First-principles data

orthorhombic Pt3Pd5W in No. 44 by r2SCAN meta-GGA -> theoretical density 15.94 g/cm3, mean nearest-neighbor separation 2.708 angstrom, lattice parameter a 3.923 angstrom, length of lattice vector b 8.297 angstrom, unit-cell edge length c 8.331 angstrom, mean bond length at the Pt site for 12-fold coordination 2.774 angstrom
orthorhombic Ca5Sr3 in No. 65, Hf_Ca (site 2 of 3), 1 in 20 by PET-OMat-S (machine-learned potential) -> ΔE_sub 2.28 eV
monoclinic In2Hf5 in No. 12 by DFT-LDA -> density of states N(E) averaged over approximately E_F ± 0.2 eV 0.960 states/eV per atom
Mg2PdAu8 in C2/m, (001) surface, 6.2 Å film by r2SCAN+rVV10 -> theoretical electronic band gap 0.00 eV
tetragonal W8Ti in No. 139, (110) facet, 20.1 Å film by GGA-PBEsol -> electron work function 4.87 eV
orthorhombic Cr3Ta13 in No. 38, neutral V_Cr (14-fold site), 32-atom cell, Ta-rich by GGA-PBEsol -> E_f 3.08 eV
monoclinic Al8Ga2P4Sb5As in No. 5 by r2SCAN meta-GGA -> cell volume per atom 24.9 Å³/atom
monoclinic AlB2AsPSb in No. 8 by GGA-PBEsol -> bulk modulus K 101 GPa
CaGaBSnO6 in R3 by HSE06 hybrid DFT -> m_e* 0.46 m_0
In3AlSbP2As in Ima2 by HSE06 hybrid DFT -> theoretical electronic band gap 0.69 eV
monoclinic Sc2LuMg3N3O3 in No. 12 by GGA-PBEsol -> cell volume per atom 10.9 Å³/atom
K2CuNbSe4 in Fddd, (010) surface, 10.0 Å film by GGA-PBEsol -> VBM depth below vacuum 4.64 eV